orthorhombic Mn4GaGe in Cmcm was studied in r²SCAN (remark: doubtful: the cell and its end members may not have kept one structure), where its Mn2Ge–Mn2Ga mixing energy (I4/mmm endmembers as reference) equals 5.899 meV atom⁻¹.
Within HISS, orthorhombic Mn8GaGe3 in Amm2 (remark: doubtful: it includes the strain energy of another functional's geometry) is found to have a Mn2Ge–Mn2Ga mixing energy (I4/mmm endmembers as reference) of -19.97 meV atom⁻¹.
Mn8Ga3Ge in Amm2 was studied in HSE (remark: doubtful: it includes the strain energy of another functional's geometry), where its Mn2Ge–Mn2Ga mixing energy (I4/mmm endmembers as reference) equals -15.36 meV atom⁻¹.